DFT results

A Zn vacancy in BaZn(BO$_{3}$)F (No. 174) (under the most favorable growth conditions for the defect) was studied in r²SCAN with HSE06 band edges, where its formation energy with Fermi level at valence band top (charge +2) equals 3.61 eV, its formation energy with Fermi level at valence band top (charge +1) equals 3.86 eV, its formation energy with Fermi level at valence band top (charge -1) equals 4.72 eV and its formation energy with Fermi level at valence band top (charge -2) equals 7.25 eV.